Calculations on Mo(CO)6 adsorbed on a full inhibitor layer of benzotriazole (bound by benzotriazole + OH* → C6H4N3* + H2O; 2.1 per nm²), less one molecule per cell, on a-SiO₂ (4.1 OH/nm²) (1.45 nm² supercell) with transition-state theory on HSE06-D3(BJ)//r2SCAN+rVV10 (remark: not checked against measurements; one patch of a glass that a learned potential made; the reference layer relaxed to a lower form; the slab has a lower form; with estimated vibrations) yield an Arrhenius desorption activation energy of the intact molecule at 250 °C of 0.55 eV, a base-10 logarithm of the rate constant for desorption of the intact molecule in s⁻¹ at 150 °C of 9.8, a base-10 logarithm of the rate constant for desorption of the intact molecule in s⁻¹ at 250 °C of 11.1 and a base-10 logarithm of the rate constant for desorption of the intact molecule in s⁻¹ at 350 °C of 12.0.

Calculations on bis(2,4-dimethylpentadienyl)ruthenium adsorbed on amorphous WO₃ with 4.1 OH/nm² (model of the native oxide on W) (1.46 nm² supercell) with transition-state theory on rev-vdW-DF2//r2SCAN+rVV10 (remark: not checked against measurements; one patch of a glass that a learned potential made) yield an Arrhenius desorption activation energy of the intact molecule at 250 °C of 0.88 eV, a base-10 logarithm of the rate constant for desorption of the intact molecule in s⁻¹ at 150 °C of 7.4, a base-10 logarithm of the rate constant for desorption of the intact molecule in s⁻¹ at 250 °C of 9.4, a base-10 logarithm of the rate constant for desorption of the intact molecule in s⁻¹ at 350 °C of 10.7 and a base-10 logarithm of the rate constant for desorption of the intact molecule in s⁻¹ at 450 °C of 11.7.

Calculations on MoOF4 adsorbed on Cu₂O(100) with a bridging OH density of 5.6 nm⁻², as a model of the native oxide on Cu (1.43 nm² supercell) with transition-state theory on HSE06-D3(BJ)//r2SCAN+rVV10 (remark: not checked against measurements; an electron probably moves on adsorption) yield an Arrhenius desorption activation energy of the intact molecule at 250 °C of 1.41 eV, a base-10 logarithm of the rate constant for desorption of the intact molecule in s⁻¹ at 150 °C of 0.4, a base-10 logarithm of the rate constant for desorption of the intact molecule in s⁻¹ at 250 °C of 3.6, a base-10 logarithm of the rate constant for desorption of the intact molecule in s⁻¹ at 350 °C of 5.8 and a base-10 logarithm of the rate constant for desorption of the intact molecule in s⁻¹ at 450 °C of 7.3.

Calculations on Mo(CO)6 adsorbed on a full inhibitor layer of hexafluoroacetylacetone (enol) (bound by Hhfac → C5HO2F6* + ½ H2; 2.0 per nm²), less one molecule per cell, on bare W(110) slab (1.48 nm² supercell) with transition-state theory on rev-vdW-DF2//r2SCAN+rVV10 (remark: not checked against measurements; with estimated vibrations) yield an Arrhenius desorption activation energy of the intact molecule at 250 °C of 3.54 eV, a base-10 logarithm of the rate constant for desorption of the intact molecule in s⁻¹ at 150 °C of -22.6, a base-10 logarithm of the rate constant for desorption of the intact molecule in s⁻¹ at 250 °C of -14.5 and a base-10 logarithm of the rate constant for desorption of the intact molecule in s⁻¹ at 350 °C of -9.1.

With transition-state theory on ωB97M-V//r2SCAN+rVV10, we obtain for dichlorobis(cyclopentadienyl)hafnium adsorbed on a full inhibitor layer of aniline (bound by aniline + OH* → C6H6N* + H2O; 4.2 per nm²), less one molecule per cell, on a-HfO₂ (6.7 OH/nm²) (1.19 nm² supercell) (remark: not checked against measurements; one patch of a glass that a learned potential made; with estimated vibrations) an Arrhenius desorption activation energy of the intact molecule at 250 °C of 0.98 eV, a base-10 logarithm of the rate constant for desorption of the intact molecule in s⁻¹ at 150 °C of 5.9, a base-10 logarithm of the rate constant for desorption of the intact molecule in s⁻¹ at 250 °C of 8.2 and a base-10 logarithm of the rate constant for desorption of the intact molecule in s⁻¹ at 350 °C of 9.7.

Calculations on WF6 adsorbed on a full inhibitor layer of acetic acid (bound by AcOH → C2H3O2* + ½ H2; 5.6 per nm²), less one molecule per cell, on bare TiN(100) surface (1.78 nm² supercell) with transition-state theory on optB88-vdW//r2SCAN+rVV10 (remark: not checked against measurements; with estimated vibrations) yield an Arrhenius desorption activation energy of the intact molecule at 400 °C of 2.21 eV, a base-10 logarithm of the rate constant for desorption of the intact molecule in s⁻¹ at 250 °C of -3.5, a base-10 logarithm of the rate constant for desorption of the intact molecule in s⁻¹ at 400 °C of 1.3 and a base-10 logarithm of the rate constant for desorption of the intact molecule in s⁻¹ at 550 °C of 4.3.

With transition-state theory on optB88-vdW//r2SCAN+rVV10, we obtain for aniline adsorbed on amorphous Ta2O5 with 4.7 OH per nm² (1.27 nm² cell) (remark: not checked against measurements; one patch of a glass that a learned potential made; the slab has a lower form) an Arrhenius desorption activation energy of the intact molecule at 250 °C of 1.45 eV, a base-10 logarithm of the rate constant for desorption of the intact molecule in s⁻¹ at 150 °C of 0.7, a base-10 logarithm of the rate constant for desorption of the intact molecule in s⁻¹ at 250 °C of 4.0, a base-10 logarithm of the rate constant for desorption of the intact molecule in s⁻¹ at 350 °C of 6.3 and a base-10 logarithm of the rate constant for desorption of the intact molecule in s⁻¹ at 450 °C of 7.9.

Calculations on MoO2Cl2 adsorbed on a full inhibitor layer of acetic acid (bound by AcOH + OH* → C2H3O2* + H2O; 4.1 per nm²), less one molecule per cell, on amorphous TiO2 with 4.1 OH per nm² (1.46 nm² cell) with transition-state theory on HSE06-D3(BJ)//r2SCAN+rVV10 (remark: not checked against measurements; one patch of a glass that a learned potential made; with estimated vibrations) yield an Arrhenius desorption activation energy of the intact molecule at 400 °C of 1.17 eV, a base-10 logarithm of the rate constant for desorption of the intact molecule in s⁻¹ at 250 °C of 6.6, a base-10 logarithm of the rate constant for desorption of the intact molecule in s⁻¹ at 400 °C of 9.1 and a base-10 logarithm of the rate constant for desorption of the intact molecule in s⁻¹ at 550 °C of 10.7.

Calculations on bis(tert-butylimido)bis(dimethylamido)molybdenum adsorbed on amorphous Al2O3 with 7.2 OH per nm² (2.22 nm² cell) with transition-state theory on r2SCAN+rVV10 (remark: not checked against measurements; includes a surface proton's move; one patch of a glass that a learned potential made; the slab has a lower form) yield an Arrhenius desorption activation energy of the intact molecule at 250 °C of 1.69 eV, a log10 of the pre-exponential factor for molecular desorption in s⁻¹ at 250 °C of 24.6, a base-10 logarithm of the rate constant for desorption of the intact molecule in s⁻¹ at 150 °C of 4.5, a base-10 logarithm of the rate constant for desorption of the intact molecule in s⁻¹ at 250 °C of 8.3, a base-10 logarithm of the rate constant for desorption of the intact molecule in s⁻¹ at 350 °C of 10.9 and a base-10 logarithm of the rate constant for desorption of the intact molecule in s⁻¹ at 450 °C of 12.8.

With transition-state theory on optB88-vdW//r2SCAN+rVV10, we obtain for MoCl5 adsorbed on a full inhibitor layer of dichlorodimethylsilane (bound by SiMe2Cl2 + H* → SiC2H6Cl* + HCl; 2.6 per nm²), less one molecule per cell, on a-Si₃N₄ surface bearing 4.3 NH₂ groups and 4.3 NH groups per nm² (1.16 nm² supercell) (remark: not checked against measurements; one patch of a glass that a learned potential made; the slab has a lower form; with estimated vibrations) an Arrhenius desorption activation energy of the intact molecule at 400 °C of 1.30 eV, a base-10 logarithm of the rate constant for desorption of the intact molecule in s⁻¹ at 250 °C of 6.6, a base-10 logarithm of the rate constant for desorption of the intact molecule in s⁻¹ at 400 °C of 9.4 and a base-10 logarithm of the rate constant for desorption of the intact molecule in s⁻¹ at 550 °C of 11.1.

Calculations on (tert-butylimido)tris(dimethylamido)tantalum adsorbed on a full inhibitor layer of aniline (bound by aniline → C6H6N* + ½ H2; 1.9 per nm²), less one molecule per cell, on bare Ru(0001) (1.57 nm² cell) with transition-state theory on rev-vdW-DF2//r2SCAN+rVV10 (remark: not checked against measurements; with estimated vibrations) yield an Arrhenius desorption activation energy of the intact molecule at 250 °C of 2.34 eV, a base-10 logarithm of the rate constant for desorption of the intact molecule in s⁻¹ at 150 °C of -4.2, a base-10 logarithm of the rate constant for desorption of the intact molecule in s⁻¹ at 250 °C of 1.1 and a base-10 logarithm of the rate constant for desorption of the intact molecule in s⁻¹ at 350 °C of 4.7.

Calculations on tetrakis(dimethylamido)zirconium adsorbed on a full inhibitor layer of acetic acid (bound by AcOH → C2H3O2* + ½ H2; 6.7 per nm²), less one molecule per cell, on bare Cu(111) (1.48 nm² cell) with transition-state theory on r2SCAN+rVV10 (remark: not checked against measurements; with estimated vibrations) yield an Arrhenius desorption activation energy of the intact molecule at 250 °C of 0.80 eV, a log10 of the pre-exponential factor for molecular desorption in s⁻¹ at 250 °C of 19.0, a base-10 logarithm of the rate constant for desorption of the intact molecule in s⁻¹ at 150 °C of 9.5, a base-10 logarithm of the rate constant for desorption of the intact molecule in s⁻¹ at 250 °C of 11.3 and a base-10 logarithm of the rate constant for desorption of the intact molecule in s⁻¹ at 350 °C of 12.5.

Calculations on Mo(CO)6 adsorbed on amorphous Si₂N₂O surface terminated with 1.7 NH₂, 3.4 OH and 3.4 NH groups per nm² (1.18 nm² supercell) with transition-state theory on ωB97M-V//r2SCAN+rVV10 (remark: not checked against measurements; one patch of a glass that a learned potential made; the slab has a lower form) yield an Arrhenius desorption activation energy of the intact molecule at 250 °C of 0.57 eV, a base-10 logarithm of the rate constant for desorption of the intact molecule in s⁻¹ at 150 °C of 10.1, a base-10 logarithm of the rate constant for desorption of the intact molecule in s⁻¹ at 250 °C of 11.4, a base-10 logarithm of the rate constant for desorption of the intact molecule in s⁻¹ at 350 °C of 12.3 and a base-10 logarithm of the rate constant for desorption of the intact molecule in s⁻¹ at 450 °C of 12.9.

Calculations on Mo(CO)6 adsorbed on bare Pt(111) slab (1.07 nm² supercell) with transition-state theory on rev-vdW-DF2//r2SCAN+rVV10 (remark: this method missed its lab check on desorption; a lower, reacted state exists; its electronic state is in doubt) yield an Arrhenius desorption activation energy of the intact molecule at 250 °C of 2.18 eV, a base-10 logarithm of the rate constant for desorption of the intact molecule in s⁻¹ at 150 °C of -7.3, a base-10 logarithm of the rate constant for desorption of the intact molecule in s⁻¹ at 250 °C of -2.3, a base-10 logarithm of the rate constant for desorption of the intact molecule in s⁻¹ at 350 °C of 1.1 and a base-10 logarithm of the rate constant for desorption of the intact molecule in s⁻¹ at 450 °C of 3.5.

With transition-state theory on optB88-vdW//r2SCAN+rVV10, we obtain for MoO2Cl2 adsorbed on a full inhibitor layer of ethanethiol (bound by EtSH → C2H5S* + ½ H2; 5.9 per nm²) on bare Mo(110) slab (1.54 nm² supercell) (remark: not checked against measurements; it binds more strongly between the inhibitors; the adsorbed precursor is ionized, so this holds only at about one per cell; with estimated vibrations) an Arrhenius desorption activation energy of the intact molecule at 400 °C of 1.10 eV, a base-10 logarithm of the rate constant for desorption of the intact molecule in s⁻¹ at 250 °C of 5.8, a base-10 logarithm of the rate constant for desorption of the intact molecule in s⁻¹ at 400 °C of 8.2 and a base-10 logarithm of the rate constant for desorption of the intact molecule in s⁻¹ at 550 °C of 9.7.

Calculations on Mo(CO)6 adsorbed on hydroxylated monoclinic ZrO2(-111), with 4.5 bridging OH per nm² (1.33 nm² cell) with transition-state theory on HSE06-D3(BJ)//r2SCAN+rVV10 (remark: not checked against measurements) yield an Arrhenius desorption activation energy of the intact molecule at 250 °C of 0.72 eV, a base-10 logarithm of the rate constant for desorption of the intact molecule in s⁻¹ at 150 °C of 8.5, a base-10 logarithm of the rate constant for desorption of the intact molecule in s⁻¹ at 250 °C of 10.1, a base-10 logarithm of the rate constant for desorption of the intact molecule in s⁻¹ at 350 °C of 11.2 and a base-10 logarithm of the rate constant for desorption of the intact molecule in s⁻¹ at 450 °C of 12.0.